Within a calculation of the electrons' pair interaction (RPA screening on LDA's bands), B4 Ta1 V1 (space group P6/mmm) is found to have an electron-electron repulsion parameter μ of 0.32.